Computed values

Crystal & Space group & System & Theory & Remark & B$_0$ [GPa] & experimental value \\
\hline
InAs & P63/mmc & - & SevenNet-l3i5 (machine-learned potential) & - & 59 & InAs (zincblende, F-43m): bulk modulus = 58.1 GPa \\
orthorhombic Pd$_5$Sn & Pmmn & - & GGA-PBEsol & - & 189 & - \\
rhombohedral Mg$_4$Pt$_2$PdAg & R$\bar{3}$m & - & GGA-PBEsol & - & 109 & - \\
tetragonal Cu$_2$Ag & I4/mmm & fixed Pd$_2$Ag cell & EAM (force field) & - & 86 & - \\
tetragonal MnCr$_3$Ga$_4$ & P4/mmm & - & PET-OMat-S (machine-learned potential) & - & 116 & - \\
Na2ZnBr2I2 & P1 & - & PET-MAD-S 1.6 (machine-learned potential) & doubtful: it relaxed to a cell whose proportions differ from the given one's by over 8% & 9 & - \\
orthorhombic YPd & Cmcm & - & GGA-PBEsol & - & 92 & - \\
MgRuNi2C & P4/mmm & - & HSE06 & - & 208 & - \\
tetragonal ScAsTe & P4/nmm & - & PET-OMAD-S (machine-learned potential) & - & 79 & - \\
hexagonal NbB$_2$ & P6$_3$/mmc & fixed WB$_2$ cell & r²SCAN & - & 371 & - \\
monoclinic La$_2$Si$_2$O$_7$ & P2$_1$ & - & GGA-PBEsol & - & 130 & - \\
rhombohedral Mn$_2$Co$_4$AlSn & R$\bar{3}$m & fixed Mn$_2$Co$_4$AlGe cell & PET-OMat-S (machine-learned potential) & - & 239 & - \\
CoPdGeSi3 & R3m & on the lattice of CoNiGeSi3 & GGA-PBEsol & - & 237 & - \\
hexagonal PdIn & P6/mmm & - & GGA-PBEsol & - & 116 & - \\
Pt4PdNi7 & P-1 & - & PET-OMat-S (machine-learned potential) & - & 204 & - \\
trigonal Ni$_3$AgCu$_2$ & P3m1 & - & MACE-MPA-0 (machine-learned potential) & - & 149 & - \\